Computed values

With transition-state theory on r2SCAN+rVV10, we obtain for the reaction O-H* + HfCl4 → O-HfCl3* + HCl at a full inhibitor layer of bis(dimethylamino)dimethylsilane (bound by SiMe2(NMe2)2 + H* → SiC4H12N* + C2H7N; 1.4 per nm²) on Cu$_2$O(100) slab with 5.6 bridge-bonded OH per nm² (native Cu oxide model) (1.43 nm² supercell, gas pressure 10 Pa) (remark: not checked against measurements; with estimated vibrations) a log10 of the site-normalised net rate (s⁻¹) at 150 °C, parallel reactions not considered of -0.6, a log10 of the site-normalised net rate (s⁻¹) at 250 °C, parallel reactions not considered of 2.0 and a log10 of the site-normalised net rate (s⁻¹) at 350 °C, parallel reactions not considered of 3.6.

With HSE06 on r2SCAN geometries, we obtain for an In atom (neighbours O at 2.08, 2.13, 2.15, 2.18, 2.21 and 2.44 Å; nearest metal Zn at 3.09 Å; 4.77 Å from the defect) at an O vacancy (charge +1; the missing O was bonded to 3 In; nearest metals In at 2.1 Å, In at 2.2 Å, In at 2.6 Å, In at 3.3 Å and Zn at 3.5 Å) in amorphous In-Ga-Zn oxide (In:Ga:Zn = 2:1:2) (remark: not checked against measurements; a learned potential made the glass; this method's Ga and In couplings were 30 to 70% too small in two measured radicals; the isotropic part lacks core polarization; this form is never the stable one in HSE06) an isotropic hyperfine parameter a for In-115 of 48.8 MHz, a principal value of A(¹¹⁵In) with the smallest magnitude of 47.5 MHz, a ¹¹⁵In A-tensor principal value (middle by absolute value) of 47.6 MHz and a principal value of A(¹¹⁵In) with the largest magnitude of 51.4 MHz.

With DFT (r2SCAN), we obtain for Zn-Hf co-doped wurtzite AlN with 16.7% Zn and 16.7% Hf on the cation sites ((0001) film, -3% biaxial strain, one Al$_{32}$Zn$_8$Hf$_8$N$_{48}$ SQS) (remark: not checked against measurements) a static relative permittivity ε$_r$ normal to c at constant strain of 9.26 and a static dielectric tensor component ε$_{33}$ at fixed strain of 11.50.

Calculations on an Cu atom dissolved interstitially in amorphous InGaZnO$_4$ (net charge +2, Fermi energy at midgap, cell average over ground-state sites) with PBEsol on r2SCAN geometries (remark: not checked against measurements; a learned potential made the glass) yield a solution energy relative to bulk Cu of -0.71 eV and a dissolution energy with respect to a free Cu atom of -4.79 eV.

Calculations on an O atom (bonded to 3 In and 1 Ga; 2.93 Å from the defect) at an O vacancy (charge 0; the missing O was bonded to 2 In and 2 Ga; nearest metals Ga at 1.8 Å, In at 1.9 Å, Ga at 2.2 Å, In at 2.7 Å and Ga at 3.3 Å) in a-InGaO (In:Ga = 3:1) with DFT (r2SCAN) (remark: not checked against measurements; a learned potential made the glass; it may ionize in a larger cell; with the core hole its sign may differ) yield an initial-state chemical shift of the O 1s binding energy from its mean in the defect-free film of -0.33 eV and an initial-state oxygen 1s core-electron binding energy minus that of the same atom without the defect of 0.01 eV.

Calculations on off-center Cl on Rh's site in RhSi (Pnma) with RPBE (remark: not checked against measurements; may depend on the cell's size) yield a formation energy relative to the most stable Cl site in the extreme Rh-rich limit, where a native defect has zero formation energy of 4.00 eV, a formation energy relative to the most stable Cl site in the extreme Si-rich limit, where a native defect has zero formation energy of 0.00 eV and a defect formation energy relative to the lowest-energy Cl site, with chemical potentials halfway between their extremes of 1.16 eV.

Calculations on a Ga atom (bonded to 4 O; 3.21 Å from the defect) at an O vacancy holding one H (charge -1; as H on metal; the missing O was bonded to 3 Ga; nearest metals Ga at 1.6 Å, Ga at 1.9 Å, Ga at 2.4 Å, Ga at 3.2 Å and Ga at 3.5 Å) in amorphous Ga2O3 with HSE06 on r2SCAN geometries (remark: such values missed their lab check; a learned potential made the glass; metals trap two of the electrons, and in HSE06 such forms are almost never as stable as charge +1) yield a NQCC C_Q for Ga-71 of 10.8 MHz.

Calculations on a complex of Si-site As and a N interstitial defect in 4H-SiC (4H structure, charge state 0, at the silicon site coordinated by 4 carbon atoms at 1.89 to 1.90 Å) with DFT (r2SCAN) yield a Bader charge on a single C atom at 1.1 Å from the defect centre of -1.18 e, a Bader charge on a single C atom at 2.1 Å from the defect centre of -2.22 e, a Bader charge of one Si atom 2.3 Å from the defect center (lower value of the 2 types at that distance) of 2.74 e, a Bader charge of one Si atom 2.3 Å from the defect center (higher value of the 2 types at that distance) of 2.80 e, a Bader charge on a single Si atom at 2.5 Å from the defect centre of 2.81 e and a Bader charge on a single C atom at 2.6 Å from the defect centre of -2.26 e.

With B2GP-PLYP-D3(BJ)//ωB97X-D3(BJ), we obtain for gaseous Re(OH)4⁻ (triplet, anion of: tetrahydroxorhenium) (remark: a ground state's spin is unsure) a quintet–triplet electronic energy gap (E$_Q$ − E$_T$) of 0.07 eV.

Calculations on gaseous P(OH)2 (name: dihydroxophosphorus) with CCSD(T)//ωB97X-D3(BJ) (remark: not checked against measurements; a ground state's spin is unsure) yield an adiabatic electron affinity EA_ad (anion fragments into a weakly bound complex) of 0.68 eV and an anion VDE (anion is a weakly bound complex of fragments) of 1.76 eV.

With r2SCAN+rVV10//rev-vdW-DF2, we obtain for adsorbed Al(CH$_3$)$_3$ on Mo(111) (remark: the same calculation in rev-vdW-DF2 missed its lab check; some starts fell apart, so it may be short-lived) an adsorption energy E$_{ads}$ (negative = bound) of -3.61 eV and a ΔE$_f$ (vs. Al(s), CH$_4$(g), H$_2$(g)) of -1.43 eV.

With ωB97M(2)//PBE0-D3(BJ), we obtain for the gas-phase reaction Al(CH2CHCH2)I2 → AlHI2 + CH2CCH2 (remark: the same calculation in ωB97M-V missed its lab check on main-group barriers) a ΔH‡(298 K), single step of 189.2 kJ mol⁻¹.

With PBE0-D3(BJ), we obtain for the gas-phase reaction LaMe3 + H2O → LaMe2(OH) + CH4 (remark: not checked against measurements) a heat of reaction at 298 K (ΔH, negative if exothermic) of -191.6 kJ mol⁻¹ and a reaction entropy at a temperature of 298 K and a pressure of 1 bar of -5 J/(mol K).

With r2SCAN+rVV10, we obtain for the etch step (*Ge)(*GeH)GeF2 + HF(g) + H2O(g) → (*Ge)GeF3 + *GeH2 + H2O(g) (HF breaking the Ge-Ge chain bond, with H2O as the proton's relay; once the site has reacted with 1 HF) on Ge(110), with one H on each top Ge atom (1.36 nm² cell) a change in the slab's outward dipole per simulation cell on going from the unreacted surface to the saddle point of 0.09 e Å, a Hirshfeld charge on the reacting F atom at the transition state of -0.18 e, a Hirshfeld charge on the reacting O atom at the transition state of -0.11 e and a change in outward dipole moment per cell after the reaction step and removal of any gaseous product, relative to the surface before the step of -0.18 e Å.

Calculations on a single Ir adatom at a close-packed step of Ta(110) with RPBE (remark: the same calculation in r2SCAN+rVV10 missed its lab check on metal adatoms) yield an energy change on adsorbing a free atom at the step's foot (negative if bound) of -7.973 eV.

With HSE06 (partly with r2SCAN force constants) + T-matrix and Boltzmann transport, we obtain for substitutional Se in cubic diamond (C) (q = +2, no scattering by free electrons or holes) (remark: the same calculation in r2SCAN missed its lab check on dopants that give free carriers; from a small supercell, whose images affect the defect strongly) a phonon thermal conductivity at room temperature and a defect density of 1 × 10¹⁷ cm⁻³ of 2590 W/mK, a κ$_{lat}$(300 K) at a defect concentration of 1×10¹⁸ cm⁻³ of 2390 W/mK, a lattice thermal conductivity at room temperature for a defect concentration of 1 × 10¹⁹ cm⁻³ of 1660 W/mK and a κ$_L$ at room temperature with 1 × 10²⁰ defects/cm³ of 632 W/mK.

Calculations on wurtzite GaN doped with 12.5% Sc on the cation sites (stress-free, Ga$_{42}$Sc$_6$N$_{48}$ SQS supercell, one configuration, monodomain) with DFT (LDA) (remark: the same calculation in r2SCAN+rVV10 missed its lab check) yield a piezoelectric charge constant d33 of 4.9 pm/V, a piezoelectric charge constant d31 of -2.3 pm/V, a piezoelectric charge constant d15 of -3.6 pm/V and a d33,f (clamped film, along c) of 3.33 pm/V.

Calculations on the electron-induced loss of a singly charged chlorine cation from gas-phase InCl$_2$(OH) leaving neutral InCl(OH) and 2 free electrons with r2SCAN-D4//ωB97X-D3(BJ) (remark: not checked against measurements) yield a 0 K thermochemical limit for the reaction of 16.66 eV.

With RPBE//rev-vdW-DF2, we obtain for adsorbed CH$_3$C(CH)NH on Si-terminated CoSi$_2$(111) (remark: the same calculation in rev-vdW-DF2 missed its lab check) a ΔE$_{form}$ with CH$_4$, NH$_3$ and H$_2$ gases as the energy reference of 3.30 eV.

With a mean-field microkinetic model on RPBE//rev-vdW-DF2 (worse than guessing on published processes), we obtain for the thermal ALD cycle Rh(acac)(CO)$_2$ / purge / H$_2$ / purge for Rh on Rh(211) (doses: 10 Pa for 2 s then 100 Pa for 10 s, with 5 s purges, acac: acetylacetonate) (remark: this model missed its lab check; every site acts as a step edge in the model; the precursor already loosens a ligand as it lands; the model has no sink for the precursor's carbon, so any that stays limits growth; saturation is unsure, as dense layers rebuild the surface; self-limited growth, with solid C favoured) a net growth per cycle of rhodium at a deposition temperature of 100 °C of 0.27 atoms/nm².

With harmonic transition-state theory on r2SCAN+rVV10//rev-vdW-DF2, we obtain for loss of a C atom from CCCCC* to the Ir(111) surface, leaving CCCC* + C* (remark: the same calculation in rev-vdW-DF2 missed its lab check on barriers) a base-10 logarithm of the forward reaction rate constant in s⁻¹ at 200 °C of 0.6, a base-10 logarithm of the forward reaction rate constant in s⁻¹ at 300 °C of 2.7, a base-10 logarithm of the forward reaction rate constant in s⁻¹ at 400 °C of 4.1 and a log10 k$_b$ (s⁻¹ per site, unit coverages) at 300 °C of 0.3.

With ωB97M-V//r2SCAN+rVV10, we obtain for the reaction Al(CH3)3(g) → Al(CH3)2* + CH3* (dissociative adsorption; Al(CH3)2 goes to the N atom and CH3 to the Al atom) at two bonded surface atoms (bare Al and bare N) on clean AlN(10-10) (1.23 nm² cell) (remark: r2SCAN+rVV10 missed its lab check on barriers) an E$_a$ from the adsorbed state of 0.02 eV, a TS energy vs. separated reactants of -3.04 eV and a barrier for the reverse reaction of 0.13 eV.

With r2SCAN+rVV10, we obtain for an O atom (in C2H7O2Si; bonded to H and O; accepting an H bond from O, donating an H bond to O) of the adsorbed product of the step O-SiMe2(NMe2)* + H2O2 → O-SiMe2(OOH)* + HNMe2 (earlier: SiMe2(NMe2)2 binds at O-H and loses NMe2 as HNMe2) on α-cristobalite SiO2(101) with 4.9 single silanols per nm² (coverage 0.61 per nm²) (remark: the product may have lower forms) an interatomic distance between bonded O and H atoms of 0.98 Å, a length of the O–O bond of 1.46 Å, a H···A contact length of the accepted hydrogen bond (D = O) of 1.82 Å, a H···O hydrogen-bond length (as donor) of 1.85 Å and a height along the surface normal, measured from the adsorbate-free slab's topmost heavy atom of 1.2 Å.

With DFT (r2SCAN), we obtain for an O atom (bonded to 2 In and 2 Zn; to 1 In and 2 Zn without the defect; 2.63 Å from the defect) at an O vacancy holding two H (charge 0; as two H on metals; the missing O was bonded to 4 In; nearest metals In at 2.1 Å, In at 2.2 Å, In at 2.7 Å, In at 3.0 Å and In at 3.5 Å) in amorphous In-Zn oxide (In:Zn = 2:1) (remark: such values missed their lab check; a learned potential made the glass; the structure isn't a minimum in HSE06) a ¹⁷O quadrupole coupling constant (C_Q) of -3.57 MHz and a quadrupolar asymmetry parameter η$_Q$ of 0.13.

With hybrid DFT (HSE06), we obtain for As-site Zn in monoclinic As$_2$Se$_3$ (Wyckoff position 4e, coordinated by 3 Se at 2.42 Å on average) (remark: this charge state isn't settled) a minimum Zn–Se interatomic distance in charge state +3 of 2.48 Å, an off-center distance of the Zn dopant, charge state +3 of 2.35 Å, a minimum Zn–Se interatomic distance in charge state +1 of 2.37 Å, an off-center distance of the Zn dopant, charge state +1 of 1.26 Å, a minimum Zn–Se interatomic distance in charge state -1 of 2.41 Å and an off-center distance of the Zn dopant, charge state -1 of 0.57 Å.

With DFT (r2SCAN), we obtain for an O atom (of a hydroxyl; neighbours Ga at 1.94 Å (which has 4 O), Zn at 2.06 Å (4 O); H at 0.972 Å; 0.97 Å from the defect) at interstitial H (charge +1; as a hydroxyl; nearest metals Ga at 2.4 Å, Zn at 2.7 Å, Zn at 2.8 Å, Zn at 2.9 Å and Ga at 3.0 Å) in amorphous In-Ga-Zn oxide (In:Ga:Zn = 3:1:1) (remark: such values missed their lab check; a learned potential made the glass; the sign means little, as η is near 1) a ¹⁷O quadrupole coupling constant (C_Q) of -6.15 MHz and a quadrupolar asymmetry parameter η$_Q$ of 0.88.

With LAK on r2SCAN geometries, we obtain for an O atom (of a hydroxyl; neighbours Ga at 1.87 Å (which has 4 O), Zn at 2.01 Å (4 O); H at 0.969 Å; 0.97 Å from the defect) at interstitial H (charge -1; as a hydroxyl; nearest metals Ga at 2.4 Å, Zn at 2.5 Å, Zn at 2.9 Å, Zn at 2.9 Å and Ga at 3.1 Å) in a-InGaZnO$_4$ (cooling rate 3 K/ps) (remark: such values missed their lab check; a learned potential made the glass; metals trap two of the electrons, and in HSE06 such forms are almost never as stable as charge +1) a ¹⁷O quadrupole coupling constant (C_Q) of -7.25 MHz and a quadrupolar asymmetry parameter η$_Q$ of 0.67.

With DFT (PBEsol), we obtain for polar orthorhombic (Pca21) HfO$_2$ with Lu on 12.5% of the cation sites and compensating vacancies on 3.12% of the O sites (stress-free, one Hf$_{28}$Lu$_4$O$_{62}$ SQS, monodomain, 1 = long axis, 3 = polarization direction with fluorite as the nonpolar reference) (remark: not checked against measurements) a stiffness tensor element c$_{44}$ of 74 GPa, a stiffness tensor element c$_{55}$ of 56 GPa and a stiffness tensor element c$_{66}$ of 101 GPa.

With ωB97M-V/C-PCM//B3LYP-D4, we obtain for the aqueous cleavage of the Si-O bond of SiF3-OSi(CH3)3 (a cluster model of a silylated oxide or low-k film) by HF (with 3 extra explicit water molecules and 1 M etchant, via an associative route) (remark: this method missed its lab check) a G(reactant complex) − G(separated reactants) at 25 °C of 37.7 kJ mol⁻¹, a G(TS1) − ΣG(isolated reactants) at 25 °C (Si–F bond formation and 2 H transfers) of 50.3 kJ mol⁻¹, a Gibbs free energy of the first intermediate (adduct) relative to the separated reactants at 25 °C of 32.7 kJ mol⁻¹, a ΔG(TS2) vs. separated reactants (Si–O formation, 2 H transfers, 25 °C) of 47.5 kJ mol⁻¹, a G(INT2, adduct) − G(separated reactants) at 25 °C of 13.6 kJ mol⁻¹ and a Gibbs free energy of TS3 (Si-O bond cleavage and H transfer) relative to the separated reactants at 25 °C of 62.0 kJ mol⁻¹.

With PBEsol + non-self-consistent spin-orbit coupling on rescaled r2SCAN geometries, we obtain for a freestanding 0.63-nm-thick (110)-oriented thin film of Al1 Ru1 (Pm-3m) (d = 3 ML, current parallel to [1-10], T = 300 K) (remark: not checked against measurements) a ballistic conductance per unit width of 6.51 G₀/nm, a ballistic conductance per unit area of 0.799 ×10¹⁵ S/m², a ratio of ballistic conductance per cross-sectional area to that of the bulk of 0.598 and a CRTA conductivity divided by the bulk value at identical τ of 0.454.

With DFT (r2SCAN), we obtain for vacancy-assisted Al migration in Re (P6$_3$/mmc) (Re-site substitutional–vacancy pair, vacancy also on the Re site) a net atomic charge of Al from Bader analysis, lowest-energy state of 1.94 e, a magnetic moment of the aluminum atom in the minimum-energy configuration of 0.0 μB, a defect relaxation volume in the ground state of -4.7 Å3 and a closest Al-Re contact in the lowest-energy structure of 2.71 Å.

Calculations on an isolated neutral S–Cu atom pair (lowest-energy state found, with respect to the isolated atoms) with scalar-relativistic r2SCAN (remark: not checked against measurements) yield an interaction energy at a separation of 0.5 Å of 891.3 eV, an interaction energy at a separation of 0.6 Å of 504.7 eV, an interaction energy at a separation of 0.7 Å of 277.4 eV, an interaction energy at a separation of 0.8 Å of 156.7 eV, an interaction energy at a separation of 0.9 Å of 92.42 eV and an interaction energy at a separation of 1 Å of 56.55 eV.